First-principles data

formula & case & method & remark & result \\
\hline
W (110), bare & tetraisopropoxohafnium adsorbed on a full inhibitor layer of butanethiol (bound by BuSH → C4H9S* + ½ H2; 6.1 per nm²), less one molecule per cell,, surface cell area 1.48 nm² & r²SCAN+rVV10 & the reference layer relaxed to a lower form & shortest intermolecular H···H contact (molecule to inhibitor) 2.10 angstrom; h(Hf) of the precursor above the uppermost heavy atom of the unperturbed layer 3.7 angstrom; net molecular charge in the adsorbed state (Bader partitioning) 0.00 e \\
wz-CoO(0001) with 5.7 bridging OH nm⁻², as a model of the native oxide on cobalt & tricarbonyl(trimethylenemethane)ruthenium adsorbed on a full inhibitor layer of butylphosphonic acid (bound by BuPO3H2 → PC4H10O3* + H*; 2.8 per nm²), surface cell area 1.40 nm² & r²SCAN+rVV10 & - & shortest intermolecular H···H contact (molecule to inhibitor) 2.17 angstrom; h(Ru) of the precursor above the uppermost heavy atom of the unperturbed layer -0.6 angstrom; net molecular charge in the adsorbed state (Bader partitioning) 0.00 e \\
Cu (111), bare & (1-ethyl-1,4-cyclohexadiene)(ethylbenzene)ruthenium adsorbed on a full inhibitor layer of acetic acid (bound by AcOH → C2H3O2* + ½ H2; 6.7 per nm²), surface cell area 1.48 nm² & r²SCAN+rVV10 & - & shortest intermolecular H···H contact (molecule to inhibitor) 2.30 angstrom; h(Ru) of the precursor above the uppermost heavy atom of the unperturbed layer 4.2 angstrom; net molecular charge in the adsorbed state (Bader partitioning) 0.00 e \\
Ru (0001), bare & bis(ethylcyclopentadienyl)ruthenium adsorbed on a full inhibitor layer of octylphosphonic acid (bound by OctPO3H2 → PC8H18O3* + ½ H2; 5.7 per nm²), less one molecule per cell,, surface cell area 1.57 nm² & r²SCAN+rVV10 & the reference layer relaxed to a lower form & shortest intermolecular H···H contact (molecule to inhibitor) 2.10 angstrom; h(Ru) of the precursor above the uppermost heavy atom of the unperturbed layer 0.5 angstrom; net molecular charge in the adsorbed state (Bader partitioning) 0.01 e \\
TiN(100) (clean surface) & tricarbonyl(trimethylenemethane)ruthenium adsorbed on a full inhibitor layer of octylphosphonic acid (bound by OctPO3H2 → PC8H18O3* + ½ H2; 5.0 per nm²), surface cell area 1.78 nm² & r²SCAN+rVV10 & - & shortest intermolecular H···H contact (molecule to inhibitor) 2.15 angstrom; h(Ru) of the precursor above the uppermost heavy atom of the unperturbed layer 2.2 angstrom; net molecular charge in the adsorbed state (Bader partitioning) -0.01 e \\
bare Rh(111) & tetrakis(dimethylamido)hafnium adsorbed on a full inhibitor layer of butanethiol (bound by BuSH → C4H9S* + ½ H2; 7.0 per nm²), 0.99 nm² cell & r²SCAN+rVV10 & r2SCAN+rVV10's magnetism here may be an artefact & shortest intermolecular H···H contact (molecule to inhibitor) 2.22 angstrom; h(Hf) of the precursor above the uppermost heavy atom of the unperturbed layer 4.3 angstrom; net molecular charge in the adsorbed state (Bader partitioning) 0.01 e \\
amorphous HfO2 with 6.7 OH per nm² & (cyclopentadienyl)tris(dimethylamido)zirconium adsorbed on a full inhibitor layer of (dimethylamino)trimethylsilane (bound by SiMe3(NMe2) + H* → SiC3H9* + C2H7N; 2.5 per nm²), 1.19 nm² cell & r²SCAN+rVV10 & one patch of a glass that a learned potential made & shortest intermolecular H···H contact (molecule to inhibitor) 2.07 angstrom; h(Zr) of the precursor above the uppermost heavy atom of the unperturbed layer 1.0 angstrom; net molecular charge in the adsorbed state (Bader partitioning) 0.01 e \\
amorphous SiO$_{2}$ surface with an OH density of 4.1 nm⁻² & bis(N,N'-diisopropylacetamidinato)manganese adsorbed on a full inhibitor layer of (dimethylamino)trimethylsilane (bound by SiMe3(NMe2) + H* → SiC3H9* + C2H7N; 2.8 per nm²), less one molecule per cell,, surface cell area 1.45 nm² & r²SCAN+rVV10 & crowded by its periodic images; one patch of a glass that a learned potential made; the slab has a lower form & shortest intermolecular H···H contact (molecule to inhibitor) 2.22 angstrom; h(Mn) of the precursor above the uppermost heavy atom of the unperturbed layer 2.1 angstrom; net molecular charge in the adsorbed state (Bader partitioning) 0.00 e \\